crystal & symmetry & functional & remark & result \\
\hline
BaFe$_{3}$Ge$_{2}$ & P6$_{3}$/mmc & r²SCAN & - & ε′(633 nm) -1.5; ε$_{2}$ at 633 nm 14 \\
FePS & Pmn2$_{1}$ & r²SCAN & metallic, and in good metals electrons carry most of the heat & bulk-to-shear modulus ratio 1.13; longitudinal sound velocity v$_{L}$ 8.12 km/s; transverse speed of sound 5.17 km/s; average elastic wave velocity v$_{m}$ 5.68 km/s; Debye temperature 711 K; amorphous limit of the lattice thermal conductivity 1.8 W/m-K \\
C7H5N3O2 & P-1 & r2SCAN+rVV10 & - & ⟨q$_{Bader}$⟩(C) 0.28 e; ⟨q$_{Bader}$⟩(H) 0.21 e; ⟨q$_{Bader}$⟩(O) -1.24 e; ⟨q$_{Bader}$⟩(N) -0.17 e \\
zinc-blende ZnPo & - & r2SCAN+rVV10 & - & elastic constant C$_{11}$ 61.3 GPa; elastic constant C$_{12}$ 36.3 GPa; elastic constant C$_{44}$ 27.0 GPa \\
SnVF$_{4}$ & C2/c & r2SCAN+U shifted to the HSE06 gap & - & n (E ∥ b, λ = 589 nm) 1.82; refractive index n for 589 nm light polarised at 59° to the c axis 1.83; refractive index at 589 nm in a direction 24° from the a axis 1.86 \\
HfMoAl & Amm2 & r²SCAN & - & unscreened plasma energy of the conduction electrons 2.45 eV; lowest unscreened intraband plasma energy over electric-field directions 2.28 eV; localised surface plasmon Q factor (−ε$_{1}$/ε$_{2}$) for 633 nm light 0.08; solar energy absorption of an opaque layer 39 %; visible light transmittance of a 10 nm film 18 %; average interband ε₂ between 800 and 2500 nm 49 \\
Zr$_{3}$Pd$_{2}$Al$_{4}$ & C2/m & r²SCAN & - & avg. Bader vol. (Zr) 15.6 Å³; avg. Bader vol. (Pd) 26.8 Å³; avg. Bader vol. (Al) 14.9 Å³ \\
Sr$_{4}$Fe$_{3}$ReO$_{12}$ & Im$\bar{3}$m & r²SCAN & - & antiferromagnetic ordering temperature 396 K; T$_{ord}$ (mean field) 676 K; T$_{CW}$ -787 K; energy span of the magnon dispersion 81 meV; maximum magnon velocity 25 km/s \\
C$_{10}$H$_{10}$CoI & Cmcm & r2SCAN+rVV10 & - & elastic constant C$_{44}$ 5.0 GPa; elastic constant C$_{55}$ 4.8 GPa; elastic constant C$_{66}$ 3.6 GPa \\
Zr$_{3}$Ni$_{4}$Bi$_{4}$ & I$\bar{4}$2m & r²SCAN & - & electron eff. mass (ab plane) 0.89 mₑ; electron effective mass along c 0.58 mₑ \\
ScCo$_{2}$NiC & P4/mmm & r²SCAN & - & ε′(633 nm) 8.9; ε$_{2}$ at 633 nm 15 \\
Sr$_{3}$Ga$_{2}$ & P4/mbm & r²SCAN & - & ΔE$_{f}$ -0.36 eV atom⁻¹ \\